DFT results

trigonal BaScIrO6 (space group P312) by DFT (r2SCAN) => hole mass (in the ab plane) 13 m_e, hole mass (along c) 5.0 m_e
orthorhombic Sr2RhIrAl4 (space group Amm2) by DFT (r2SCAN) => width of hyperbolic range 0.00 eV, mean interband ε2 from 800 to 2500 nm 31
rhombohedral InAs3 (space group R-3m) by hybrid DFT (HSE06) => calculated band gap with spin-orbit coupling 0.00 eV
SrSnTeSe (space group Pmm2) by r2SCAN+rVV10 => bulk modulus 36 GPa
rhombohedral MgRh2Bi4 (space group R-3m) by r2SCAN+rVV10 => electrons per atom (filled shells, Rh 4d) 8.5, band centre from the Fermi level (filled shells, Rh 4d) -2.21 eV, electrons per atom (filled shells, Bi 6s) 1.8, band centre from the Fermi level (filled shells, Bi 6s) -10.98 eV, electrons per atom (filled shells, Bi 6p) 3.3, band centre from the Fermi level (filled shells, Bi 6p) -3.05 eV
tetragonal YPt3Sb (space group I4mm) by DFT (r2SCAN) => field gradient Vzz (Y) 9.08 ×10²¹ V/m², field gradient's asymmetry (Y) 0.00, field gradient Vzz (Sb) -12.5 ×10²¹ V/m², field gradient's asymmetry (Sb) 0.00, quadrupole coupling size (Sb) 164 MHz, highest NQR line (Sb) 49.2 MHz
orthorhombic Sr2AcTaN4 (space group Pmn21) by hybrid DFT (HSE06) => calculated least direct gap 2.52 eV, calculated band gap with spin-orbit coupling 2.46 eV, calculated least direct gap with spin-orbit coupling 2.48 eV
tetragonal ScZrFeRh (space group P4mm) by DFT (r2SCAN) => absorption of a small sphere in water (400 to 700 nm) 13 μm²/μm³, absorption of a small sphere in water (700 to 1350 nm) 4.9 μm²/μm³
orthorhombic KLi2As (space group Pmmn) by hybrid DFT (HSE06) => calculated band gap 1.37 eV
CaMgCuAl (space group C2/m) by DFT (r2SCAN) => absorption of a small sphere in water (400 to 700 nm) 21 μm²/μm³, absorption of a small sphere in water (700 to 1350 nm) 3.7 μm²/μm³
rhombohedral Cs2CaCu3F12 (space group R-3m) by DFT (r2SCAN) => mean Bader charge (Cs) 0.95 e, mean Bader charge (Ca) 1.69 e, mean Bader charge (Cu) 1.68 e, mean Bader charge (F) -0.72 e
FeIr (space group Pm-3m) by DFT (r2SCAN) => mean Bader charge (Fe) 0.84 e, mean Bader charge (Ir) -0.84 e
monoclinic ordered Ba2.5Sr2.5In (space group C2/m) by DFT (r2SCAN) => bulk modulus 13 GPa
Cu3TaNbO8 (space group P1) by DFT (r2SCAN) => elastic constant (C24) 25.7 GPa, elastic constant (C25) -20.3 GPa, elastic constant (C26) 21.8 GPa, elastic constant (C34) 11.0 GPa, elastic constant (C35) -33.0 GPa, elastic constant (C36) 9.3 GPa
monoclinic Hf2CoIrSb2 (space group Pm) by DFT (r2SCAN) => nearest neighbours (Co–Sb) 2.59 Å, nearest neighbours (Hf–Co) 2.60 Å, nearest neighbours (Ir–Sb) 2.69 Å
Gd2Sn2O7 (space group Fd-3m) by r2SCAN shifted to the HSE06 gap => onset of direct absorption at 10 per μm 5.60 eV, direct absorption at 589 nm 0.00 per μm, efficiency of an ideal solar cell 0.5 μm thick by direct absorption 0.0 %